FeRuIrAl in F$\bar{4}$3m by DFT (r2SCAN) => states at Fermi level with spin-orbit coupling 0.43 per eV per atom, cohesive energy with spin-orbit coupling 5.72 eV/atom
ScHf$_{3}$Pd$_{4}$ in Pm by DFT (r2SCAN) => states at Fermi level with spin-orbit coupling 0.75 per eV per atom
La$_{8}$Sb$_{3}$As$_{3}$ in C2 by r²SCAN+rVV10 => states at Fermi level with spin-orbit coupling 0.96 per eV per atom
Ti$_{3}$Ta$_{2}$Co$_{2}$ in C2/m by DFT (r2SCAN) => states at Fermi level with spin-orbit coupling 0.58 per eV per atom, cohesive energy with spin-orbit coupling 5.60 eV/atom
CuInZrTe$_{3}$ in P2$_{1}$/m by r²SCAN+rVV10 => states at Fermi level with spin-orbit coupling 0.03 per eV per atom
Hf2ZrCu in P4/mmm by DFT (r2SCAN) => states at Fermi level with spin-orbit coupling 0.61 per eV per atom, cohesive energy with spin-orbit coupling 5.45 eV/atom
Pd$_{8}$Cu$_{2}$Te in C2/m by DFT (r2SCAN) => states at Fermi level with spin-orbit coupling 0.51 per eV per atom
CeHf$_{2}$N$_{4}$ in Cmcm by DFT (r2SCAN) => states at Fermi level with spin-orbit coupling 0.013 per eV per atom